At the r2SCAN+rVV10 level, single-layer α-In2Se3-structured Al2S2Se with atomic planes S/Al/S/Al/Se from the bottom up (the polar form is the one with its fourfold metal below, uniform polarization reversal at fixed lattice, at the transition state) (remark: not checked against measurements) shows a smallest Al-S separation for Al atoms having 6 neighbors of 2.29 Å, a max d(Al-S) for CN(Al) = 6 of 3.14 Å, a smallest Al-Se separation for Al atoms having 6 neighbors of 2.39 Å and a max d(Al-Se) for CN(Al) = 6 of 2.44 Å.